Computed values

Compound & Symmetry & Case & Method & Remark & Fermi-surface average of vF [10⁵ m/s] \\
\hline
L12 FeNi3 & No. 221 & uniaxial strain ∥ [001]: +1.5%, transverse dimensions constant & DFT-PBEsol & doubtful & 3.244 \\
SnPbGe2 & No. 25 & - & DFT (LDA) & - & 9.390 \\